First-principles data

| Crystal | System | Theory | Remark | Result |
|---|---|---|---|---|
| N at the Σ3 (112)[1-10] symmetric tilt grain boundary in fcc Ir | one solute atom per 0.72 nm² | DFT-r2SCAN | not checked against measurements | EFS^seg (interstitial site in bulk Ir, solute unmoved by the cleavage, negative = binding) -2.65 eV |
| B at the coincidence interface between Ir(111) and bcc Ta(110) | Γ = 1/0.77 atoms/nm², 6:5 interface supercell, twisted by 19.5°, Ta lattice strained 0.8% and -1.3% | DFT-r2SCAN | not checked against measurements; an idealized interface, with no sites tried inside the Ta; the conductor would break within itself first | energy to move a solute from an interstitial site in bulk Ir to the Ir fracture surface (negative if bound) -1.35 eV |
| Ir(111)/Si-terminated 3C-SiC(111) coincidence interface containing N | one impurity atom per 0.77 nm², near-coincidence match of 4:3 surface cells, in-plane rotation 30°, misfit accommodated by straining SiC 1.9% and 1.9% | DFT-r2SCAN | not checked against measurements; an idealized interface, with no sites tried inside the SiC; the conductor would break within itself first; includes a transfer of charge that parted faces wouldn't have | EFS^seg, bulk Ir interstitial site to SiC fracture surface (negative if bound) -3.85 eV |
| N at the Ir/β-Si3N4 coincidence phase boundary, (111) plane of Ir against (0001) plane of β-Si3N4 | one impurity atom per 1.60 nm², near-coincidence match of 25:3 surface cells, in-plane rotation 30°, misfit accommodated by straining Si3N4 3.2% and 3.2% | DFT-r2SCAN | not checked against measurements; an idealized interface, with no sites tried inside the Si3N4; includes a transfer of charge that parted faces wouldn't have | EFS^seg, bulk Ir interstitial site to Si3N4 fracture surface (negative if bound) -1.20 eV |
| boron at the coincidence-lattice interface of iridium (111) with the titanium-terminated (111) face of TiN | one impurity atom per 1.02 nm², near-coincidence match of 16:13 surface cells, in-plane rotation 13.9°, misfit accommodated by straining TiN 0.8% and 0.8% | DFT-r2SCAN | not checked against measurements; an idealized interface, with no sites tried inside the TiN; the conductor would break within itself first | EFS^seg, bulk Ir interstitial site to TiN fracture surface (negative if bound) -0.11 eV |
| interfacial C in coherently matched Ir(111)/Ru(0001) | Γ = 1/0.77 atoms/nm², 1:1 interface supercell, twisted by 0°, Ru lattice strained 0.5% and 0.5% | DFT-r2SCAN | not checked against measurements; an idealized interface, with no sites tried inside the Ru; the conductor would break within itself first | energy to move a solute from an interstitial site in bulk Ir to the Ir fracture surface (negative if bound) -2.35 eV |
| interfacial C at coincident Ir(111)/Ti(0001) | Γ = 1/1.02 atoms/nm², 16:13 interface supercell, twisted by 13.9°, Ti lattice strained 2.7% and 2.7% | DFT-r2SCAN | not checked against measurements; an idealized interface, with no sites tried inside the Ti; the interface's composition is only metastable; a lower structure may exist; the conductor would break within itself first | energy to move a solute from an interstitial site in bulk Ir to the Ir fracture surface (negative if bound) -2.40 eV |
| N at the coincidence interface of Ir(111) with Ta-terminated WC-type TaN(0001) | one solute atom per 1.02 nm², matched at 16:13 surface cells, rotated by 13.9°, TaN strained by 2.7% and 2.7% | DFT-r2SCAN | not checked against measurements; an idealized interface, with no sites tried inside the TaN; the host has moments that may be an artifact; the conductor would break within itself first | energy to move a solute from an interstitial site in bulk Ir to the Ir fracture surface (negative if bound) -3.08 eV |